{"formula": "RhSbS3", "case": "ultrathin sheet", "xc": "PBEsol", "ionization energy [eV]": 5.00}
{"formula": "tetragonal SrHF", "sg": "P4/nmm", "case": "(101) face, 13.3 Å film", "xc": "LAK", "ionization energy [eV]": 5.04}
{"formula": "monoclinic Rb2TiBr4I2", "sg": "C2/m", "case": "(010) face, 15.0 Å film", "xc": "AM05", "ionization energy [eV]": 5.71}
{"formula": "HfPt2S3Se3", "case": "ultrathin sheet", "xc": "r2SCAN+rVV10", "remark": "doubtful", "ionization energy [eV]": 5.82}
{"formula": "monoclinic ordered InAs0.2Sb0.8", "sg": "Cm", "case": "(010) face, 9.1 Å film", "xc": "r2SCAN+D3(BJ)-ATM", "ionization energy [eV]": 4.85}
{"formula": "monoclinic ordered Hg0.25Zn0.75S0.25Se0.75", "sg": "Cm", "case": "(010) face, 4.0 Å film", "xc": "EV93", "ionization energy [eV]": 5.41}
{"formula": "monoclinic ordered Cd0.4Zn0.6S0.2Se0.8", "sg": "C2", "case": "(100) face, 18.2 Å film", "xc": "r2SCAN", "ionization energy [eV]": 5.71}
{"formula": "monoclinic silver thallium chromium chloride (AgTl2CrCl6)", "sg": "C2/m", "case": "(010) face, 6.9 Å film", "xc": "r2SCAN", "ionization energy [eV]": 6.86}
{"formula": "monoclinic strontium iron niobium oxide (Sr2FeNbO6)", "sg": "P21/c", "case": "(010) face, 8.3 Å film", "xc": "r2SCAN+rVV10", "remark": "not the ground state", "ionization energy [eV]": 5.28}
{"formula": "Hf3Zr2S2Se8", "case": "sheet", "xc": "PBEsol", "ionization energy [eV]": 5.58}
{"formula": "rhombohedral ordered Cd0.8Zn0.2Se0.4Te0.6", "sg": "R3m", "case": "(11-20) face, 8.8 Å film", "xc": "r2SCAN", "ionization energy [eV]": 5.71}
{"formula": "monoclinic LaSbO4", "sg": "C2/c", "case": "(001) face, 6.1 Å film", "xc": "HISS", "ionization energy [eV]": 7.27}